Calculated properties

crystal, space group, functional, remark, formation energy referenced to the Fm3̄m phases of Cs₂SrMnBr₆ and Cs₂SrMnI₆ [meV per atom]
BrCs₂I₅MnSr, I4mm, PBEsol, doubtful: the cell and its end members may not have kept one structure, 2.121